LAK on r²SCAN geometries run on amorphous InGaZnO4 (cooled at 3 K/ps), O atom (bonded to 2 Ga and 1 Zn at 1.86 to 2.04 Å), defect-free, quenched sample 5 (remark: such values missed their lab check; a learned potential made the glass) finished: quadrupole coupling C_Q of ¹⁷O = -4.36 MHz